Simulation summary

Crystal & Space group & Case & Functional & net magnetic moment μ [μB per atom] \\
\hline
CoCrP2 & Pmc21 & (110) surface, 8.2 Å film & GGA-PBEsol & 0.26 \\